Computed values

YPO4 (P6222) | r2SCAN | E_form: -3.10 eV/atom
PbMnTeO6 (P312) | HSE06 (remark: not the ground state) | magnetic moment per atom: 0.33 μB per atom